Formula	Symmetry	Method	Remark	Bandgap difference (lowest direct − fundamental, DD-r2SCANH) [eV]
BeBCN3	C2221	DD-r²SCANH	-	0.66
LiZr2N3 (lithium zirconium nitride)	P-3m1	DD-r²SCANH with spin-orbit coupling	-	0.66
In4CdCaSe4S4	F-43m	DD-r²SCANH with spin-orbit coupling	-	0.00
Al4O9B2	Cmc2_1	DD-r²SCANH	-	0.02
rock-salt MgS	-	DD-r²SCANH	-	1.28
TaO5As	Cmc2_1	DD-r²SCANH with spin-orbit coupling	-	0.00
bismuthinite (Bi2S3)	-	DD-r²SCANH with spin-orbit coupling	-	0.04
ZnTa2O6	P321	DD-r²SCANH with spin-orbit coupling	-	0.00
Mg2W3O8 (magnesium tungsten oxide)	P6_3mc	DD-r²SCANH with spin-orbit coupling	-	0.07
GeS2	I-42d	DD-r²SCANH with spin-orbit coupling	-	0.19
B7O2N5F2	P2_1/m	DD-r²SCANH	-	0.02
NaCuS (sodium copper sulfide)	P6_3/mmc	DD-r²SCANH with spin-orbit coupling	-	0.00
PrRhS3 (praseodymium rhodium sulfide)	Pnma	DD-r²SCANH	4f levels left out	0.00
SrBiO3	P21/c	DD-r²SCANH with spin-orbit coupling	-	0.80
Zn2P2S6	C2/m	DD-r²SCANH with spin-orbit coupling	-	0.32
ordered ZnPtW1.5Mo0.5S8	Cmm2	DD-r²SCANH with spin-orbit coupling	-	0.12
wadsleyite (Mg2SiO4)	Imma	DD-r²SCANH	-	0.00
TiGe2O6	Pmn2_1	DD-r²SCANH with spin-orbit coupling	-	0.00
TaGaCs2Se3S2	C2	DD-r²SCANH with spin-orbit coupling	-	0.00
AlBeZnPN4	Pna2_1	DD-r²SCANH with spin-orbit coupling	-	0.00
InCrNbO7 (indium chromium niobium oxide)	P3	DD-r²SCANH with spin-orbit coupling	-	0.00
Nb2O5 (niobium oxide)	C2	DD-r²SCANH with spin-orbit coupling	-	0.38
Ca3BN3	P4/mmm	DD-r²SCANH	-	0.01
Zr-Pt-Sn compound ZrPtSn	F-43m	DD-r²SCANH with spin-orbit coupling	-	0.97
V2W3O14 (vanadium tungsten oxide)	P1	DD-r²SCANH with spin-orbit coupling	-	0.01
Li4CaO3 (lithium calcium oxide)	R-3m	DD-r²SCANH	-	0.39
AgMgGaSe3 (silver magnesium gallium selenide)	Cm	DD-r²SCANH with spin-orbit coupling	-	0.05
BeCu2SiS4	I-42m	DD-r²SCANH with spin-orbit coupling	-	0.16
ZnSO4	Pna2_1	DD-r²SCANH with spin-orbit coupling	-	0.00
MoO3	I-42d	DD-r²SCANH with spin-orbit coupling	-	0.49
CoAlO3 (cobalt aluminum oxide)	R3c	DD-r²SCANH	-	0.00
SnI2 (tin iodide)	P-3m1	DD-r²SCANH with spin-orbit coupling	-	0.00